DFT results

In3AsS3(010) surface in Cm, 8.1 Å film; r2SCAN+rVV10; calculated E_gap 1.8 eV
Fe3Al2B2 in Cmmm, (100) surface, 5.8 Å film; hybrid DFT (HSE06); calculated E_gap 0.0 eV
Rh2In3 in P-3m1; DFT (r2SCAN); calculated E_gap 0.0 eV
YBiSe(100) surface in P4/nmm, 6.3 Å film; hybrid DFT (HSE06); calculated E_gap 0.0 eV